Simulation summary

| formula | symmetry | theory | remark | θD from the mean sound velocity [K] |
|---|---|---|---|---|
| Pt-Al compound PtAl₇ | P-1 | PBEsol | - | 415.6 |
| Mn3Fe5 | R32 | MEAM (force field) | - | 436.1 |
| Ag₆SbAsO₈ | P23 | HISS | - | 200.9 |
| Cu3NbS3Se | R3m | PBEsol | - | 296.0 |
| Y2ZnAl6 | C2/m | PBEsol | doubtful: it relaxed to a cell whose proportions differ from the given one's by over 8% | 447.7 |
| scandium gallium aluminum nitride (ScGa₂AlN₄) | P3m1 | PBEsol | - | 581.2 |
| In2BPSb2 | I-4m2 | PBEsol | - | 256.3 |
| Ti-Ga-Al compound TiGaAl₂ | I4/mmm | HSE06 | - | 589.3 |
| Mn-Nb-Al compound MnNbAl | P6₃/mmc | HSE06 | - | 453.4 |
| thortveitite-type YDS | - | PBEsol | - | 545.3 |
| Pb₃ZnSTe₃ | Amm2 | PBEsol | - | 160.8 |
| MgCu2Ga | P4/mmm | HSE06 | - | 336.0 |
| cesium gold hydride (Cs₂AuH₅) | I4mm | PBEsol | - | 127.8 |
| Cs4CuAg3Po4 | I-42m | PET-MAD-S 1.6 (machine-learned potential) | - | 115.2 |
| magnesium zinc silicide (MgZnSi) | F-43m | PBEsol | - | 373.2 |
| barium nickel silicide (BaNi₂Si) | R-3m | PBEsol | - | 270.2 |